Relaxed structures from a DFT study of a Ga vacancy near the interface of pseudomorphic Al0.25Ga0.75N on GaN(0001)

They can include metastable forms and reference structures, such as a clean host or a free molecule. Learned potentials proposed many of the starting structures, and made any amorphous part.

A periodic cell (Al20Ga139N160, charge -1), relaxed in r2SCAN:
319
Lattice="12.7344 0 0 0 11.0283 0 0 0 25.7721" pbc="T T T"
N 12.119 2.404 0.536
N 3.29 1.95 0.616
N 11.298 3.866 0.552
N 9.412 1.745 0.655
N 6.35 1.827 0.72
N 4.844 4.635 0.717
N 8.018 4.586 0.71
N 1.686 4.653 0.704
N 0.008 7.329 0.673
N 6.397 7.349 0.671
N 9.566 7.349 0.716
N 3.231 7.366 0.721
N 1.592 9.986 0.663
N 4.779 10.115 0.713
N 7.94 10.072 0.71
N 11.147 10.153 0.713
Ga 4.676 0.946 1.33
Ga 11.042 0.965 1.345
Ga 9.523 3.54 1.333
Ga 3.262 3.647 1.336
Ga 6.384 3.658 1.341
Ga 4.804 6.447 1.346
Ga 7.959 6.421 1.349
Ga 3.152 9.246 1.344
Ga 6.341 9.177 1.343
Ga 0.052 9.279 1.35
Ga 7.877 0.874 1.353
Ga 1.645 6.482 1.351
Ga 11.178 6.701 1.446
Ga 9.544 9.236 1.352
Ga 0.285 3.722 1.519
N 4.77 0.927 3.302
N 7.949 0.913 3.311
N 11.133 0.938 3.289
N 3.207 3.699 3.308
N 6.387 3.678 3.301
N 9.566 3.667 3.284
N 1.606 6.448 3.31
N 4.792 6.442 3.308
N 7.968 6.434 3.302
N 11.151 6.434 3.315
N 3.187 9.198 3.309
N 6.367 9.189 3.304
N 9.555 9.194 3.303
N 12.726 9.187 3.304
N 1.574 0.94 3.445
N 0.046 3.703 3.384
Ga 0.032 1.814 3.946
Ga 3.142 1.829 3.897
Ga 6.348 1.835 3.932
Ga 9.541 1.828 3.947
Ga 4.792 4.6 3.935
Ga 7.97 4.591 3.93
Ga 11.152 4.58 3.936
Ga 3.204 7.379 3.935
Ga 6.37 7.36 3.942
Ga 4.766 10.127 3.928
Ga 7.95 10.109 3.942
Ga 11.156 10.125 3.932
Ga 1.598 10.168 3.897
Ga 1.654 4.621 3.989
Ga 0.039 7.375 3.961
Ga 9.537 7.364 3.954
N 6.372 1.844 5.895
N 9.546 1.842 5.898
N 3.203 1.859 5.909
N 12.708 1.859 5.927
N 1.608 4.61 5.929
N 4.791 4.605 5.898
N 7.97 4.6 5.889
N 11.143 4.605 5.888
N 0.004 7.354 5.905
N 3.195 7.357 5.898
N 6.378 7.358 5.899
N 9.557 7.359 5.898
N 1.594 10.094 5.906
N 4.781 10.116 5.896
N 7.963 10.111 5.898
N 11.143 10.119 5.892
Ga 1.596 0.926 6.474
Ga 4.772 0.929 6.522
Ga 7.954 0.923 6.526
Ga 11.142 0.928 6.538
Ga 0.005 3.684 6.535
Ga 3.203 3.675 6.537
Ga 6.374 3.679 6.525
Ga 9.556 3.679 6.528
Ga 1.606 6.447 6.542
Ga 4.782 6.438 6.527
Ga 7.962 6.435 6.529
Ga 11.148 6.437 6.531
Ga 0.009 9.204 6.528
Ga 3.183 9.2 6.524
Ga 6.365 9.198 6.527
Ga 9.556 9.201 6.53
N 1.593 0.925 8.467
N 4.781 0.922 8.487
N 7.96 0.923 8.485
N 11.138 0.921 8.494
N 0.002 3.688 8.495
N 3.19 3.686 8.496
N 6.373 3.681 8.487
N 9.555 3.681 8.484
N 1.596 6.444 8.495
N 4.78 6.439 8.487
N 7.963 6.436 8.484
N 11.144 6.437 8.486
N 3.189 9.194 8.491
N 6.371 9.194 8.485
N 9.552 9.194 8.488
N 12.731 9.195 8.489
Ga 0.007 1.839 9.105
Ga 3.181 1.839 9.103
Ga 6.367 1.841 9.116
Ga 9.55 1.842 9.118
Ga 1.598 4.603 9.12
Ga 4.78 4.601 9.12
Ga 7.963 4.599 9.118
Ga 11.144 4.6 9.122
Ga 0.002 7.36 9.119
Ga 3.19 7.36 9.121
Ga 6.37 7.357 9.115
Ga 9.553 7.356 9.118
Ga 1.593 10.121 9.104
Ga 4.779 10.116 9.116
Ga 7.959 10.114 9.117
Ga 11.145 10.114 9.122
N 0 1.839 11.07
N 3.184 1.841 11.065
N 6.368 1.84 11.075
N 9.55 1.843 11.072
N 1.595 4.601 11.078
N 4.776 4.601 11.078
N 7.963 4.6 11.075
N 11.139 4.601 11.078
N 0 7.356 11.073
N 3.186 7.353 11.078
N 6.369 7.356 11.07
N 9.551 7.353 11.075
N 1.589 10.114 11.069
N 4.78 10.114 11.076
N 7.957 10.114 11.075
N 11.144 10.114 11.078
Ga 1.593 0.923 11.704
Ga 4.772 0.924 11.706
Ga 7.96 0.923 11.711
Ga 11.142 0.924 11.708
Ga 0.001 3.678 11.697
Ga 3.185 3.676 11.706
Ga 6.368 3.679 11.7
Ga 9.551 3.678 11.713
Ga 1.591 6.438 11.711
Ga 4.778 6.438 11.711
Ga 7.958 6.438 11.711
Ga 11.144 6.438 11.712
Ga 0.002 9.194 11.708
Ga 3.183 9.196 11.696
Ga 6.367 9.192 11.71
Ga 9.55 9.194 11.701
N 6.366 3.678 13.647
N 12.732 3.678 13.645
N 3.181 9.193 13.644
N 9.548 9.191 13.647
N 1.621 0.939 13.666
N 4.743 0.939 13.668
N 7.988 0.938 13.67
N 11.109 0.939 13.669
N 3.182 3.642 13.668
N 9.549 3.642 13.672
N 1.559 6.454 13.671
N 4.806 6.454 13.671
N 7.926 6.453 13.67
N 11.171 6.454 13.671
N 6.365 9.156 13.671
N 12.732 9.157 13.669
Al 3.181 1.84 14.268
Ga 6.364 1.84 14.284
Al 9.548 1.839 14.272
Ga 12.733 1.84 14.283
Ga 1.59 4.597 14.283
Ga 4.774 4.597 14.283
Ga 7.957 4.597 14.286
Ga 11.141 4.597 14.285
Ga 3.183 7.356 14.284
Al 6.366 7.354 14.274
Ga 9.549 7.354 14.287
Al 12.733 7.355 14.272
Ga 1.59 10.112 14.283
Ga 4.773 10.111 14.284
Ga 7.957 10.11 14.286
Ga 11.141 10.11 14.285
N 3.18 1.838 16.16
N 9.546 1.838 16.163
N 6.363 1.874 16.238
N 12.73 1.874 16.237
N 1.558 4.579 16.238
N 4.804 4.579 16.237
N 7.924 4.579 16.24
N 11.17 4.579 16.24
N 3.182 7.39 16.238
N 6.365 7.352 16.166
N 9.547 7.388 16.241
N 12.73 7.354 16.163
N 1.619 10.091 16.237
N 4.741 10.092 16.239
N 7.986 10.091 16.24
N 11.107 10.09 16.24
Ga 1.595 0.922 16.842
Ga 4.764 0.923 16.845
Ga 7.959 0.921 16.844
Ga 11.132 0.922 16.842
Ga 3.182 3.668 16.841
Al 6.363 3.676 16.839
Ga 9.546 3.669 16.843
Al 12.731 3.676 16.838
Ga 1.582 6.44 16.842
Ga 4.778 6.438 16.846
Ga 7.949 6.438 16.849
Ga 11.146 6.439 16.846
Al 3.179 9.192 16.841
Ga 6.362 9.183 16.846
Al 9.546 9.189 16.843
Ga 12.731 9.184 16.848
N 6.362 3.675 18.726
N 12.73 3.676 18.726
N 3.176 9.192 18.729
N 9.544 9.185 18.732
N 1.619 0.937 18.792
N 4.734 0.938 18.796
N 7.982 0.933 18.796
N 11.101 0.934 18.793
N 3.182 3.636 18.792
N 9.542 3.635 18.796
N 1.554 6.458 18.793
N 4.804 6.452 18.798
N 7.922 6.452 18.803
N 11.171 6.453 18.799
N 6.361 9.149 18.798
N 12.729 9.15 18.802
Al 3.174 1.837 19.407
Ga 6.357 1.844 19.407
Al 9.54 1.832 19.398
Ga 12.729 1.839 19.397
Ga 1.589 4.598 19.391
Ga 4.777 4.591 19.408
Ga 7.944 4.59 19.407
Ga 11.14 4.591 19.398
Ga 3.18 7.361 19.409
Al 6.361 7.351 19.409
Ga 9.548 7.356 19.416
Al 12.73 7.351 19.41
Ga 1.592 10.109 19.413
Ga 4.763 10.106 19.407
Ga 7.957 10.101 19.41
Ga 11.13 10.102 19.407
N 3.166 1.836 21.29
N 9.532 1.826 21.279
N 12.721 1.871 21.345
N 1.567 4.589 21.332
N 6.364 7.348 21.294
N 12.725 7.345 21.299
N 6.354 1.875 21.355
N 4.807 4.577 21.358
N 7.916 4.573 21.36
N 11.164 4.57 21.35
N 3.18 7.393 21.359
N 9.551 7.381 21.377
N 1.614 10.095 21.364
N 4.736 10.088 21.352
N 7.984 10.08 21.362
N 11.098 10.085 21.357
Al 0.014 3.682 21.914
Ga 1.582 0.927 21.994
Ga 4.752 0.92 21.974
Ga 7.944 0.914 21.967
Ga 11.12 0.919 21.957
Ga 3.18 3.669 21.968
Al 6.357 3.67 21.976
Ga 9.535 3.653 21.951
Ga 1.588 6.44 21.974
Ga 4.775 6.436 21.979
Ga 7.944 6.431 21.974
Ga 11.149 6.421 21.982
Al 3.176 9.195 21.974
Ga 6.353 9.179 21.976
Al 9.544 9.186 21.977
Ga 12.726 9.182 21.977
N 0.046 3.703 23.773
N 3.179 9.202 23.847
N 4.715 0.933 23.907
N 7.957 0.918 23.912
N 11.081 0.938 23.904
N 9.534 3.605 23.898
N 3.185 3.653 23.902
N 6.365 3.669 23.866
N 7.926 6.444 23.933
N 1.563 6.468 23.928
N 4.81 6.455 23.927
N 6.355 9.14 23.925
N 12.71 9.139 23.914
N 9.547 9.178 23.872
N 1.579 0.963 23.951
N 11.178 6.402 23.966
Ga 6.327 1.829 24.548
Al 9.507 1.805 24.534
Ga 12.698 1.901 24.48
Ga 11.175 4.503 24.459
Ga 1.61 4.605 24.517
Ga 4.776 4.59 24.545
Ga 7.958 4.577 24.524
Al 6.364 7.348 24.545
Ga 9.555 7.341 24.522
Al 0.005 7.351 24.543
Ga 3.19 7.384 24.547
Ga 4.753 10.115 24.54
Ga 7.943 10.094 24.529
Ga 11.143 10.113 24.524
Al 3.163 1.852 24.594
Ga 1.586 10.119 24.585

A periodic cell (Al20Ga139N160, charge -1), relaxed in r2SCAN:
319
Lattice="12.7344 0 0 0 11.0283 0 0 0 25.7721" pbc="T T T"
N 3.217 1.947 0.648
N 9.401 1.881 0.63
N 6.293 1.858 0.739
N 7.885 4.624 0.714
N 1.567 4.673 0.695
N 4.731 4.655 0.737
N 11.021 4.689 0.672
N 3.161 7.406 0.74
N 6.322 7.394 0.678
N 9.475 7.388 0.707
N 12.664 7.375 0.678
N 1.529 10.06 0.721
N 4.717 10.148 0.744
N 7.897 10.136 0.719
N 11.066 10.095 0.691
N 12.523 1.964 0.906
Ga 10.942 0.904 1.217
Ga 12.656 3.863 1.231
Ga 7.86 0.947 1.337
Ga 3.127 3.658 1.329
Ga 6.292 3.694 1.343
Ga 9.482 3.701 1.307
Ga 1.554 6.508 1.324
Ga 4.733 6.478 1.344
Ga 7.892 6.461 1.333
Ga 11.078 6.5 1.327
Ga 6.295 9.224 1.343
Ga 9.479 9.209 1.34
Ga 12.722 9.248 1.328
Ga 4.622 0.978 1.353
Ga 3.079 9.284 1.369
Ga 12.672 1.872 2.955
N 11.014 0.9 3.19
N 12.695 3.79 3.2
N 7.885 0.938 3.301
N 3.137 3.689 3.317
N 6.32 3.695 3.309
N 9.509 3.692 3.269
N 7.916 6.45 3.297
N 1.564 6.481 3.294
N 4.732 6.475 3.313
N 11.103 6.467 3.292
N 6.308 9.218 3.312
N 9.497 9.199 3.298
N 12.7 9.228 3.313
N 4.636 0.96 3.352
N 3.088 9.29 3.36
Ga 6.291 1.854 3.931
Ga 9.507 1.854 3.886
Ga 1.561 4.63 3.884
Ga 4.734 4.624 3.927
Ga 7.923 4.606 3.914
Ga 11.109 4.61 3.881
Ga 3.142 7.41 3.933
Ga 6.333 7.376 3.935
Ga 9.514 7.364 3.924
Ga 12.703 7.378 3.918
Ga 7.914 10.126 3.923
Ga 11.1 10.126 3.884
Ga 4.718 10.146 3.956
Ga 3.09 1.915 4.08
Ga 1.482 10.154 4.074
N 1.137 1.181 4.234
N 0.325 1.65 5.648
N 9.63 1.816 5.847
N 11.195 4.539 5.846
N 6.425 1.829 5.895
N 1.648 4.589 5.856
N 4.809 4.589 5.894
N 7.992 4.579 5.879
N 0.014 7.324 5.884
N 3.208 7.326 5.899
N 6.388 7.345 5.897
N 9.572 7.325 5.887
N 4.801 10.099 5.923
N 7.984 10.097 5.886
N 11.172 10.061 5.853
N 3.287 1.837 6.009
N 1.639 10.024 6.006
Ga 11.252 0.87 6.371
Ga 0.093 3.608 6.371
Ga 8.022 0.906 6.503
Ga 6.4 3.666 6.52
Ga 9.591 3.652 6.489
Ga 1.61 6.417 6.513
Ga 4.801 6.419 6.523
Ga 7.979 6.416 6.516
Ga 11.169 6.39 6.499
Ga 0.014 9.144 6.548
Ga 6.395 9.18 6.528
Ga 9.573 9.169 6.507
Ga 1.761 0.822 6.629
Ga 4.864 0.902 6.565
Ga 3.231 3.684 6.554
Ga 3.239 9.136 6.567
N 11.222 0.908 8.373
N 0.045 3.615 8.376
N 9.584 3.656 8.448
N 1.654 0.884 8.545
N 4.833 0.897 8.518
N 8.011 0.903 8.464
N 3.221 3.667 8.504
N 6.401 3.661 8.483
N 1.615 6.409 8.475
N 4.806 6.417 8.485
N 7.988 6.416 8.476
N 11.172 6.4 8.459
N 0.025 9.161 8.498
N 3.228 9.159 8.522
N 6.403 9.174 8.488
N 9.586 9.173 8.469
Ga 0.046 1.811 9.1
Ga 3.245 1.829 9.14
Ga 6.424 1.824 9.122
Ga 9.615 1.815 9.062
Ga 1.612 4.566 9.091
Ga 4.814 4.585 9.126
Ga 7.998 4.578 9.104
Ga 11.189 4.554 9.063
Ga 0.021 7.321 9.113
Ga 3.211 7.317 9.129
Ga 6.398 7.336 9.115
Ga 9.584 7.33 9.101
Ga 1.625 10.065 9.141
Ga 4.817 10.088 9.141
Ga 7.995 10.095 9.108
Ga 11.177 10.105 9.086
N 9.589 1.821 11.029
N 11.173 4.575 11.033
N 11.167 10.107 11.05
N 0.025 1.822 11.056
N 3.216 1.828 11.086
N 6.402 1.825 11.078
N 1.608 4.578 11.054
N 4.8 4.585 11.081
N 7.991 4.583 11.063
N 0.018 7.335 11.065
N 3.203 7.329 11.084
N 6.391 7.34 11.07
N 9.576 7.336 11.06
N 1.611 10.09 11.09
N 4.803 10.096 11.093
N 7.982 10.099 11.066
Ga 1.618 0.907 11.709
Ga 4.806 0.909 11.721
Ga 7.997 0.91 11.701
Ga 11.166 0.909 11.704
Ga 0.02 3.66 11.694
Ga 3.203 3.668 11.711
Ga 6.396 3.666 11.703
Ga 9.582 3.657 11.687
Ga 1.605 6.415 11.71
Ga 4.801 6.422 11.719
Ga 7.982 6.421 11.706
Ga 11.164 6.411 11.697
Ga 0.013 9.174 11.707
Ga 3.207 9.172 11.711
Ga 6.395 9.176 11.716
Ga 9.576 9.179 11.688
N 0.009 3.67 13.639
N 6.379 3.672 13.648
N 9.563 9.185 13.637
N 1.632 0.933 13.668
N 4.758 0.933 13.677
N 8.007 0.933 13.662
N 11.123 0.932 13.662
N 3.191 3.639 13.67
N 9.564 3.633 13.652
N 1.567 6.443 13.669
N 4.817 6.447 13.675
N 7.939 6.446 13.666
N 11.182 6.44 13.659
N 0.005 9.148 13.666
N 6.381 9.15 13.673
N 3.193 9.184 13.654
Ga 0.009 1.834 14.289
Al 3.192 1.836 14.276
Ga 6.382 1.834 14.29
Al 9.563 1.836 14.273
Ga 1.597 4.59 14.292
Ga 4.784 4.591 14.291
Ga 7.973 4.59 14.285
Ga 11.151 4.588 14.286
Al 0.005 7.346 14.273
Ga 3.19 7.346 14.293
Al 6.378 7.348 14.278
Ga 9.561 7.348 14.285
Ga 1.598 10.104 14.288
Ga 4.785 10.104 14.293
Ga 7.973 10.106 14.287
Ga 11.15 10.105 14.288
N 3.179 1.842 16.167
N 9.549 1.843 16.165
N 6.366 1.877 16.242
N 12.73 1.878 16.241
N 1.554 4.579 16.244
N 4.801 4.58 16.243
N 7.927 4.579 16.24
N 11.169 4.579 16.24
N 3.178 7.39 16.244
N 6.364 7.355 16.167
N 9.548 7.393 16.239
N 12.729 7.355 16.166
N 1.616 10.096 16.241
N 4.74 10.094 16.244
N 7.988 10.096 16.241
N 11.107 10.097 16.241
Al 6.362 3.681 16.846
Al 3.176 9.195 16.849
Al 9.547 9.196 16.849
Ga 1.592 0.928 16.855
Ga 4.763 0.928 16.854
Ga 7.963 0.928 16.855
Ga 11.132 0.928 16.857
Ga 3.176 3.672 16.858
Ga 9.547 3.672 16.858
Al 12.728 3.679 16.852
Ga 1.579 6.439 16.856
Ga 4.776 6.441 16.854
Ga 7.948 6.441 16.852
Ga 11.144 6.439 16.854
Ga 6.362 9.187 16.852
Ga 12.728 9.188 16.855
N 6.348 3.688 18.732
N 12.716 3.686 18.739
N 3.163 9.203 18.734
N 9.535 9.204 18.736
N 1.604 0.952 18.804
N 4.721 0.951 18.803
N 7.976 0.951 18.807
N 11.093 0.952 18.807
N 9.535 3.648 18.812
N 3.163 3.65 18.809
N 1.54 6.463 18.806
N 4.79 6.465 18.804
N 7.907 6.464 18.803
N 11.158 6.461 18.806
N 6.349 9.164 18.802
N 12.716 9.167 18.806
Al 3.16 1.849 19.423
Al 9.535 1.847 19.426
Ga 6.345 1.858 19.418
Ga 12.716 1.857 19.432
Ga 1.562 4.603 19.43
Ga 4.761 4.605 19.42
Ga 7.931 4.604 19.417
Ga 11.135 4.601 19.428
Ga 3.164 7.374 19.421
Al 6.345 7.366 19.416
Ga 9.531 7.371 19.415
Al 12.716 7.367 19.415
Ga 1.579 10.123 19.426
Ga 4.748 10.119 19.418
Ga 7.944 10.117 19.417
Ga 11.119 10.123 19.428
N 3.144 1.855 21.303
N 9.525 1.851 21.312
N 6.332 7.372 21.3
N 12.706 7.377 21.294
N 6.33 1.897 21.365
N 12.704 1.896 21.38
N 1.519 4.595 21.382
N 4.776 4.598 21.367
N 7.888 4.595 21.367
N 11.15 4.593 21.383
N 3.152 7.414 21.369
N 9.517 7.41 21.364
N 1.594 10.119 21.372
N 4.709 10.109 21.364
N 7.954 10.108 21.365
N 11.078 10.118 21.379
Ga 1.561 0.947 22.024
Ga 4.728 0.941 21.99
Ga 7.923 0.941 21.978
Ga 11.118 0.95 22.021
Ga 3.151 3.685 21.987
Al 6.326 3.694 21.987
Ga 9.513 3.69 21.973
Al 12.705 3.683 22.02
Ga 1.554 6.464 21.987
Ga 4.745 6.458 21.991
Ga 7.915 6.458 21.979
Ga 11.122 6.466 21.974
Al 3.148 9.217 21.993
Ga 6.326 9.204 21.987
Al 9.514 9.213 21.976
Ga 12.71 9.208 21.99
N 4.689 0.959 23.925
N 7.931 0.961 23.922
N 3.141 3.668 23.92
N 6.312 3.697 23.875
N 9.494 3.667 23.918
N 12.694 3.681 23.921
N 1.518 6.497 23.933
N 4.764 6.481 23.939
N 7.874 6.478 23.929
N 11.135 6.492 23.919
N 3.143 9.227 23.869
N 6.317 9.177 23.937
N 9.495 9.215 23.86
N 12.693 9.18 23.923
N 1.577 0.972 23.963
N 11.08 0.976 23.985
Al 9.483 1.869 24.522
Ga 1.565 4.634 24.526
Ga 7.895 4.617 24.535
Ga 11.088 4.63 24.508
Ga 9.502 7.383 24.529
Ga 7.909 10.134 24.537
Ga 11.099 10.114 24.52
Al 3.132 1.867 24.613
Ga 6.294 1.861 24.56
Ga 4.721 4.617 24.56
Ga 3.143 7.411 24.561
Al 6.317 7.382 24.552
Al 12.694 7.394 24.554
Ga 4.713 10.142 24.562
Ga 1.558 10.152 24.627
Ga 0.006 1.844 24.709

A periodic cell (Al20Ga139N160, charge -1), relaxed in r2SCAN:
319
Lattice="12.7344 0 0 0 11.0283 0 0 0 25.7721" pbc="T T T"
N 3.359 1.93 0.602
N 6.383 1.833 0.718
N 9.531 1.832 0.675
N 12.571 1.931 0.673
N 1.594 4.604 0.716
N 4.789 4.61 0.72
N 7.958 4.591 0.718
N 11.142 4.605 0.721
N 3.2 7.348 0.719
N 12.723 7.344 0.674
N 6.374 7.354 0.671
N 9.546 7.354 0.717
N 1.597 9.936 0.652
N 4.785 10.104 0.713
N 7.961 10.103 0.717
N 11.131 10.104 0.716
Ga 4.744 0.916 1.345
Ga 7.963 0.912 1.348
Ga 3.175 3.648 1.342
Ga 6.362 3.668 1.349
Ga 9.557 3.664 1.339
Ga 1.591 6.446 1.337
Ga 4.787 6.438 1.345
Ga 7.953 6.433 1.341
Ga 11.146 6.443 1.347
Ga 0.008 9.21 1.345
Ga 6.366 9.184 1.342
Ga 11.149 0.914 1.354
Ga 0.019 3.669 1.365
Ga 3.181 9.211 1.353
Ga 9.551 9.19 1.355
N 4.776 0.918 3.302
N 7.956 0.918 3.304
N 11.125 0.919 3.307
N 3.184 3.685 3.3
N 6.366 3.675 3.305
N 9.548 3.674 3.299
N 12.728 3.69 3.314
N 1.588 6.438 3.299
N 4.779 6.437 3.303
N 7.955 6.434 3.3
N 11.138 6.438 3.303
N 3.186 9.188 3.307
N 6.365 9.189 3.301
N 9.546 9.191 3.309
N 12.724 9.185 3.301
N 1.577 0.928 3.488
Ga 0 1.838 3.916
Ga 3.167 1.835 3.905
Ga 6.36 1.835 3.931
Ga 9.546 1.838 3.938
Ga 1.592 4.596 3.932
Ga 4.771 4.596 3.929
Ga 7.957 4.594 3.93
Ga 11.139 4.598 3.933
Ga -0.001 7.356 3.933
Ga 3.182 7.356 3.929
Ga 6.365 7.354 3.937
Ga 9.547 7.354 3.934
Ga 1.586 10.125 3.902
Ga 4.769 10.113 3.932
Ga 7.955 10.11 3.935
Ga 11.144 10.113 3.936
N 3.194 1.849 5.899
N 6.366 1.84 5.892
N 9.542 1.841 5.896
N 12.711 1.851 5.907
N 1.589 4.599 5.894
N 4.776 4.599 5.891
N 7.956 4.597 5.89
N 11.134 4.601 5.893
N 3.183 7.351 5.891
N 6.366 7.355 5.895
N 9.546 7.355 5.893
N 12.729 7.351 5.893
N 1.588 10.094 5.898
N 4.774 10.11 5.894
N 7.955 10.111 5.894
N 11.138 10.111 5.896
Ga 1.586 0.922 6.482
Ga 4.771 0.922 6.521
Ga 7.953 0.921 6.524
Ga 11.136 0.923 6.525
Ga 3.182 3.678 6.52
Ga 6.363 3.677 6.521
Ga 9.547 3.678 6.523
Ga 12.728 3.681 6.524
Ga 1.59 6.435 6.521
Ga 4.773 6.434 6.522
Ga 7.956 6.434 6.523
Ga 11.138 6.436 6.523
Ga 3.179 9.191 6.52
Ga 6.363 9.193 6.524
Ga 9.548 9.193 6.525
Ga 12.733 9.191 6.521
N 1.588 0.921 8.465
N 4.774 0.919 8.483
N 7.955 0.92 8.483
N 11.136 0.919 8.486
N 3.181 3.681 8.482
N 6.365 3.678 8.483
N 9.547 3.678 8.482
N 12.731 3.682 8.487
N 1.589 6.436 8.481
N 4.773 6.435 8.481
N 7.956 6.434 8.482
N 11.139 6.435 8.482
N 3.183 9.191 8.485
N 6.365 9.191 8.483
N 9.546 9.191 8.486
N 12.729 9.191 8.483
Ga 0 1.837 9.104
Ga 3.177 1.838 9.101
Ga 6.363 1.838 9.114
Ga 9.547 1.84 9.113
Ga 1.591 4.599 9.113
Ga 4.771 4.597 9.113
Ga 7.957 4.597 9.114
Ga 11.138 4.598 9.115
Ga 3.181 7.353 9.113
Ga 6.364 7.353 9.112
Ga 9.548 7.352 9.115
Ga 12.732 7.354 9.111
Ga 1.588 10.116 9.104
Ga 4.774 10.112 9.113
Ga 7.955 10.112 9.115
Ga 11.141 10.111 9.115
N 3.181 1.839 11.062
N 6.365 1.837 11.073
N 9.548 1.84 11.069
N 12.732 1.837 11.068
N 1.592 4.598 11.073
N 4.772 4.598 11.073
N 7.959 4.598 11.073
N 11.137 4.598 11.074
N 3.182 7.351 11.073
N 6.365 7.353 11.068
N 9.548 7.351 11.073
N 12.732 7.353 11.068
N 1.587 10.113 11.068
N 4.776 10.112 11.073
N 7.954 10.112 11.074
N 11.142 10.112 11.074
Ga 1.591 0.921 11.704
Ga 4.77 0.922 11.706
Ga 7.958 0.921 11.709
Ga 11.14 0.922 11.706
Ga 3.181 3.674 11.706
Ga 6.365 3.677 11.698
Ga 9.548 3.676 11.709
Ga 12.732 3.676 11.695
Ga 1.588 6.435 11.708
Ga 4.775 6.435 11.708
Ga 7.955 6.435 11.709
Ga 11.142 6.436 11.709
Ga -0.001 9.19 11.706
Ga 3.18 9.192 11.694
Ga 6.365 9.19 11.709
Ga 9.549 9.191 11.698
N 6.366 3.677 13.646
N 12.732 3.677 13.644
N 3.182 9.191 13.644
N 9.549 9.191 13.646
N 1.621 0.938 13.666
N 4.743 0.938 13.668
N 7.989 0.938 13.67
N 11.11 0.938 13.668
N 3.182 3.641 13.667
N 9.549 3.641 13.67
N 1.559 6.452 13.669
N 4.805 6.452 13.669
N 7.927 6.452 13.67
N 11.172 6.452 13.67
N 6.366 9.155 13.67
N 12.733 9.155 13.668
Ga -0.001 1.839 14.284
Al 3.182 1.839 14.271
Ga 6.366 1.839 14.285
Al 9.55 1.839 14.273
Ga 1.59 4.596 14.284
Ga 4.774 4.596 14.285
Ga 7.957 4.596 14.286
Ga 11.142 4.596 14.285
Al -0.001 7.353 14.272
Ga 3.182 7.354 14.284
Al 6.366 7.353 14.273
Ga 9.55 7.353 14.286
Ga 1.591 10.111 14.283
Ga 4.773 10.11 14.284
Ga 7.958 10.11 14.286
Ga 11.141 10.11 14.284
N 3.183 1.839 16.163
N 9.55 1.839 16.165
N -0.001 1.875 16.239
N 6.367 1.875 16.24
N 1.56 4.578 16.239
N 4.806 4.578 16.24
N 7.928 4.578 16.241
N 11.173 4.578 16.24
N -0.001 7.353 16.165
N 3.183 7.389 16.239
N 6.367 7.352 16.166
N 9.55 7.388 16.241
N 1.622 10.092 16.238
N 4.744 10.092 16.239
N 7.99 10.092 16.241
N 11.111 10.092 16.24
Ga 1.597 0.923 16.846
Ga 4.769 0.923 16.846
Ga 7.965 0.923 16.848
Ga 11.136 0.923 16.847
Al -0.001 3.677 16.842
Ga 3.183 3.67 16.847
Al 6.367 3.677 16.843
Ga 9.55 3.67 16.849
Ga 1.585 6.438 16.846
Ga 4.781 6.438 16.848
Ga 7.952 6.437 16.85
Ga 11.148 6.437 16.849
Ga -0.001 9.184 16.847
Al 3.183 9.191 16.841
Ga 6.367 9.183 16.847
Al 9.55 9.191 16.843
N -0.001 3.677 18.73
N 6.368 3.677 18.732
N 3.183 9.19 18.729
N 9.55 9.189 18.732
N 1.625 0.939 18.798
N 4.743 0.939 18.799
N 7.993 0.938 18.801
N 11.109 0.939 18.8
N 3.184 3.639 18.799
N 9.55 3.638 18.802
N 1.558 6.453 18.799
N 4.809 6.453 18.801
N 7.926 6.452 18.804
N 11.175 6.452 18.802
N 0 9.152 18.799
N 6.368 9.151 18.8
Ga 0 1.845 19.411
Al 3.183 1.838 19.407
Ga 6.368 1.845 19.411
Al 9.551 1.838 19.411
Ga 1.585 4.593 19.41
Ga 4.782 4.592 19.412
Ga 7.953 4.591 19.415
Ga 11.149 4.592 19.413
Al 0 7.352 19.41
Ga 3.183 7.359 19.411
Al 6.367 7.352 19.411
Ga 9.551 7.359 19.414
Ga 1.598 10.107 19.41
Ga 4.77 10.105 19.407
Ga 7.965 10.106 19.413
Ga 11.136 10.106 19.41
N 3.184 1.838 21.29
N 9.552 1.838 21.295
N 0.001 7.351 21.294
N 6.369 7.351 21.297
N 0 1.877 21.36
N 6.37 1.877 21.362
N 1.558 4.579 21.359
N 4.811 4.577 21.363
N 7.927 4.574 21.369
N 11.176 4.576 21.366
N 3.184 7.389 21.363
N 9.552 7.389 21.368
N 1.625 10.091 21.36
N 4.745 10.087 21.355
N 7.993 10.09 21.366
N 11.108 10.089 21.36
Ga 1.599 0.924 21.978
Ga 4.77 0.92 21.968
Ga 7.967 0.923 21.978
Ga 11.138 0.922 21.977
Al 0.003 3.675 21.976
Ga 3.183 3.67 21.971
Al 6.366 3.675 21.979
Ga 9.553 3.667 21.981
Ga 1.586 6.438 21.98
Ga 4.781 6.437 21.98
Ga 7.953 6.436 21.979
Ga 11.152 6.437 21.98
Ga 0 9.184 21.974
Al 3.185 9.191 21.971
Ga 6.367 9.182 21.977
Al 9.552 9.19 21.977
N 1.629 0.94 23.923
N 4.748 0.93 23.907
N 7.996 0.938 23.929
N 11.108 0.933 23.92
N 3.182 3.643 23.912
N 9.555 3.633 23.934
N 0.006 3.678 23.859
N 6.366 3.673 23.868
N 7.926 6.449 23.931
N 1.559 6.458 23.931
N 4.811 6.452 23.93
N 11.18 6.452 23.931
N 6.371 9.147 23.928
N 3.192 9.191 23.851
N 9.55 9.187 23.867
N 12.728 9.151 23.916
Ga 6.36 1.836 24.54
Al 9.559 1.833 24.549
Ga 1.59 4.592 24.538
Ga 4.773 4.588 24.544
Ga 7.956 4.587 24.539
Ga 11.159 4.587 24.544
Al 0.004 7.361 24.549
Ga 3.185 7.367 24.542
Al 6.368 7.35 24.546
Ga 9.553 7.354 24.538
Ga 4.77 10.108 24.534
Ga 7.964 10.106 24.537
Ga 11.143 10.108 24.536
Ga 0.015 1.834 24.564
Al 3.189 1.836 24.55
Ga 1.6 10.117 24.552
